Within r²SCAN, the Rh3Te2/4H-SiC(0001) contact is found to have an interfacial energy of 0.67 J m⁻².
Within r2SCAN+rVV10, R3m CsGeI3(11-20) on P-4m2 InGaSb2(001) [zincblende (100)] is found to have a work of separation W_sep of 0.19 J m⁻², a shortest distance across the interface of 2.90 angstrom and an interface dipole Δ of -0.39 eV.
Cl interstitial at the NiSi0.5Ge0.5/Si0.5Ge0.5 interface with NiSi0.5Ge0.5(010) ∥ Si0.5Ge0.5(001) (incorporated dose: 0.81x10^14 at/cm2) was studied in r²SCAN (remark: an idealized interface; this method failed its lab check), where its energy to transfer the dopant from the Si0.5Ge0.5 interior to the interface equals -1.45 eV, its energy to transfer the dopant from the NiSi0.5Ge0.5 interior to the interface equals -2.89 eV and its n-type SBH modulation by the interfacial dopant, relative to the undoped contact equals -0.08 eV.
Within r2SCAN with HSE06 band edges, the Ti/H-terminated diamond(110) contact (remark: this method failed its lab check) is found to have a Schottky barrier height for electrons of 4.88 eV and a Schottky barrier height for holes of 0.42 eV.
t-ZrO2(001) grown on Cu(100) was studied in r2SCAN+rVV10 (remark: this method missed its lab check), where its normal component of the film's electronic dielectric tensor equals 4.69.
Within r2SCAN+rVV10, ScAl3(100) grown on Sc2Se3(111) is found to have a shortest distance across the interface of 2.57 angstrom and an interface dipole Δ of -1.21 eV.
monolayer WS2 on Pb(110) was studied in r2SCAN+rVV10 with HSE06 band edges (remark: this method failed a lab check: a barrier's change between two contacts, against spectra), where its Schottky barrier height for electrons equals 0.387 eV and its Schottky barrier height for holes equals 1.679 eV.
F-43m BeTe(110) on Pmc21 AlInN2(100) [wurtzite (11-20)] was studied in r2SCAN+rVV10, where its work of separation W_sep equals 1.38 J m⁻², its shortest distance across the interface equals 1.53 angstrom and its interface dipole Δ equals 0.63 eV.
Ag(110) grown on CdAs2(110) was studied in r2SCAN+rVV10, where its shortest distance across the interface equals 2.64 angstrom and its interface dipole Δ equals 0.44 eV.
Within r2SCAN+rVV10, Ti3Se4(10-10) grown on Sr2PdO3(001) (remark: this method failed a lab check: work of separation) is found to have a work of separation W_sep of 1.64 J m⁻².
the Y2SiO5(10-1)/ZnTe(110) heterojunction was studied in r2SCAN+rVV10 with HSE06 band edges, where its valence band offset ΔE_v (positive if lower in ZnTe) equals -2.64 eV and its conduction band offset ΔE_c (positive if lower in ZnTe) equals 1.89 eV.
Within r2SCAN+rVV10 with HSE06 band edges, I-42d ZnSnP2(110) on I-42d CuGaSe2(110) (remark: not checked against measurements) is found to have a valence band offset ΔE_v (positive if lower in CuGaSe2) of -0.01 eV and a conduction band offset ΔE_c (positive if lower in CuGaSe2) of 0.34 eV.